Simulation summary

| Compound | Symmetry | System | Method | Result |
|---|---|---|---|---|
| NaBa3Ti5Ta3O21 | Cmc2_1, orthorhombic | (001)-oriented surface | r2SCAN | surface formation energy 1.1 J m⁻² |
| Zr2BeAs | P21/m | - | r2SCAN | net magnetic moment μ 0.0 μB/atom |
| Pt3Se4 | R-3m, rhombohedral | - | the Boltzmann equation for a metal (on r2SCAN's electron-phonon coupling, with PBEsol's spin-orbit correction) | r2SCAN electron mean free path at 300 K, including any spin-orbit correction 7.1 nm; ρph(300 K) 34.90 micro-ohm cm; electrical resistivity of a square nanowire 8 nm wide at 300 K (r2SCAN, with any SOC correction) 41.5 micro-ohm cm; Drude relaxation time at 300 K (r2SCAN, with any spin-orbit correction) 13.2 fs; resistivity along the most resistive direction divided by that along the least resistive (r²SCAN, any spin-orbit correction included) 5.35; phonon-limited resistivity at 300 K along the most conductive direction (r2SCAN, with any spin-orbit correction) 25.44 micro-ohm cm |
| ZnGaAlTe4 | I-4, tetragonal | - | HSE06 | theoretical direct gap Eg^dir 2.00 eV; theoretical energy gap including spin-orbit interaction 1.57 eV |